{"formula": "ZrSiO4", "sg": "I41/amd", "case": "F on O's site next to La on Zr's site, charge -1, spin 1/2, about Cs symmetry, nucleus: Zr with 7 O at 2.14 to 2.35 Å and 1 F at 2.38 Å, with the most spin", "xc": "DD-PBE0 on HSE06 geometries", "remark": "hardly checked against measurements for such a metal; this charge is never the stable one; much of the isotropic part may be the PAW potential's error; the isotropic part is numerically unsure by about 3 MHz; the orbital term is left out, and may be large; the isotropic part lacks core polarization", "isotropic ⁹¹Zr hyperfine coupling a [MHz]": 191}
{"formula": "m-zirconium oxide", "case": "Sc dopant on a Zr site complexed with a Cl dopant on an O site, charge -1, spin 1/2, on the O site with 3 Zr at a mean 2.09 Å, about C1 symmetry, nucleus: Zr with 7 O at 2.05 to 2.30 Å, 5.6 Å from the atom with the most spin", "xc": "r2SCAN on HSE06 geometries", "remark": "hardly checked against measurements for such a metal; much of the isotropic part may be the PAW potential's error; the isotropic part is numerically unsure by about 3 MHz; the orbital term is left out, and may be large; the isotropic part lacks core polarization; in a test radical the isotropic part was over 25% off the all-electron value", "isotropic ⁹¹Zr hyperfine coupling a [MHz]": -4.88}